Simulation summary

LiAlSiGeO6 (P2) / DFT (LDA) / energy of formation -2.66 eV per atom
Y$_4$Sb$_3$Bi (Pm$\bar{3}$m, cubic) / DFT (PBEsol) / energy of formation -1.15 eV per atom
ordered KTe$_{0.5}$Se$_{1.5}$ (P2$_1$/c, monoclinic) / DFT (PBEsol) / energy of formation -0.67 eV per atom
Pd$_8$In (I4/mmm, tetragonal) / DFT (r2SCAN) / energy of formation -0.24 eV per atom
ordered CdSe$_{0.25}$S$_{0.75}$ (Amm2, orthorhombic) / DFT (r2SCAN) / energy of formation -0.78 eV per atom
TaSe$_2$H (R3m, rhombohedral), atomically thin sheet, 1L / mBEEF (remark: doubtful: it includes the strain energy of another functional's geometry) / energy of formation -0.67 eV per atom
Hf$_4$MoPd (P4/mmm, tetragonal) / hybrid DFT (HSE06) (remark: doubtful: it includes the strain energy of another functional's geometry) / energy of formation -0.19 eV per atom
La$_2$PtAl (R3m, rhombohedral) / DFT (LDA) (remark: doubtful: it includes the strain energy of another functional's geometry) / energy of formation -0.70 eV per atom
BiSb$_2$GaTe$_6$ (P1, triclinic) / r2SCAN+rVV10 (remark: doubtful: it includes the strain energy of another functional's geometry) / energy of formation -0.17 eV per atom
CsYbI3 (Pnma) / BEEF-vdW (remark: doubtful: it includes the strain energy of another functional's geometry) / energy of formation -1.86 eV per atom
PdCu$_4$ (I4/m, tetragonal) / DFT (r2SCAN) / energy of formation -0.07 eV per atom
Nb$_2$Ru (P$\bar{3}$m1, trigonal) / MS-PBEl (remark: doubtful: it includes the strain energy of another functional's geometry) / energy of formation -0.27 eV per atom
TiRh (Cmcm, orthorhombic) / DFT (PBEsol) / energy of formation -0.75 eV per atom [expt.: TiRh (phase not stated): formation enthalpy -143 kJ/mol, or -0.741 eV/atom (calorimetry at 1400 K, high-temperature mixing calorimetry)]
Li$_2$PdBr$_6$ (P$\bar{3}$1m, trigonal) / SevenNet-l3i5+D3(BJ) (machine-learned potential) / energy of formation -1.04 eV per atom
Ag$_2$Zn$_3$Ga$_2$ (C2/m, monoclinic) / hybrid DFT (HSE06) (remark: doubtful: it includes the strain energy of another functional's geometry) / energy of formation 0.03 eV per atom
In7P6As (Cm) / PBEsol+D3(BJ) (remark: doubtful: it includes the strain energy of another functional's geometry) / energy of formation -0.13 eV per atom
ordered ZrSnS$_{0.5}$Se$_{3.5}$ (P3m1, trigonal) / rev-vdW-DF2 / energy of formation -0.87 eV per atom
KRbMnF$_5$ (Pmmm, orthorhombic) / hybrid DFT (HSE06) / energy of formation -2.88 eV per atom
LiRuO$_3$ (R$\bar{3}$c, rhombohedral) / optPBE-vdW (remark: doubtful: it includes the strain energy of another functional's geometry) / energy of formation -1.50 eV per atom
HfFeB$_4$ (Cmmm, orthorhombic) / GAM / energy of formation -0.64 eV per atom
Co$_3$NiMn$_4$ (Im$\bar{3}$m, cubic) / AM05 (remark: doubtful: it includes the strain energy of another functional's geometry) / energy of formation 0.09 eV per atom
MgAg$_2$SnTe$_2$Se$_2$ (Fmm2, orthorhombic) / SevenNet-l3i5 (machine-learned potential) / energy of formation -0.40 eV per atom
KPbF2Br (Cmcm) / r2SCAN+SOC (remark: doubtful: it includes the strain energy of another functional's geometry) / energy of formation -2.32 eV per atom
AgH3NBr (P21/m) / PET-OMat-S (machine-learned potential) / energy of formation -0.46 eV per atom